DFT results

Q: What does the relaxation of a second structure type (r2SCAN) give for NaCdP [P6_3/mmc]?
A: The E_g^DFT (half-Heusler) is 0.54 eV.

Task: estimate the the relaxation of a second structure type (r2SCAN) result for NaLiTe [P4/nmm].
Answer: E_g^DFT (half-Heusler) 3.10 eV